Computed values

DFT-r2SCAN run on orthorhombic V₃SrO₉ [C222₁, orthorhombic] (remark: the magnetic order is undecided) finished: magnetization M = 0.1 μB per atom